Sr5Se4Te (I4/m), substitutional Sb on the Se site, sublattice concentration 1/16; optB88-vdW; total spin magnetic moment of the cell 0.998 μB